Computed values

Formula & Symmetry & Case & Method & Remark & Result \\
\hline
bare Mo(110) & - & Mo(CO)6 adsorbed on a full inhibitor layer of benzenethiol (bound by PhSH → C6H5* + S* + ½ H2; 2.0 per nm²), 1.54 nm² cell, gas at 10 Pa & transition-state theory on rev-vdW-DF2//r²SCAN+rVV10 & not checked against measurements; with estimated vibrations & log10 of the equilibrium fractional coverage by the intact molecule at 250 °C, ignoring reactions -9.4 \\
α-quartz SiO2 & P3221 & Sn on Si's site next to interstitial O, charge +2, spin 1, about C1 symmetry, nucleus: O with 1 O at 1.22 Å and 1 Si at 1.92 Å, 1.22 Å from the atom with the most spin & HSE06 & - & ¹⁷O isotropic hyperfine coupling constant -43.2 MHz; ¹⁷O dipolar hyperfine coupling T (A∥ = a$_{iso}$ + 2T) 33.4 MHz; C$_Q$(¹⁷O) -10.1 MHz; EFG asymmetry parameter η 0.21; spin density integrated over the atom's Voronoi cell 0.708 electrons; s-projected spin magnetization within the atom's PAW sphere 0.014 electrons \\
oxygen-deficient antipolar Pbca HfO$_2$ with cation fractions of 3.12% La and 3.12% Al compensated by vacancies at 1.56% of the oxygen positions & - & stress-free, one quasi-random Hf30LaAlO63 cell & HSE06 on r²SCAN+rVV10 geometries & not checked against measurements & energy above the polar orthorhombic phase (Pca2_1) -15.2 meV per formula unit \\
gas-phase dissociation BMeF → BF + CH3 & - & - & PBE0-D3(BJ)//ωB97X-D3(BJ) & not checked against measurements & bond dissociation energy at 0 K 2.40 eV \\